{"formula": "CaF2-type PtAl2", "case": "under biaxial strain of -1% in the (001) plane", "xc": "MACE-MPA-0 (machine-learned potential)", "lowest zone-centre optic mode frequency (negative when imaginary) [cm⁻¹]": 225.8}